First-principles data

| compound | functional | remark | E_form using CH4 gas and H2 gas as references [eV] |
|---|---|---|---|
| cyclo[CH2CH2CHCHCH] adsorbed on Ir(100) | r2SCAN+rVV10//rev-vdW-DF2 | the same calculation in rev-vdW-DF2 missed its lab check | 3.45 |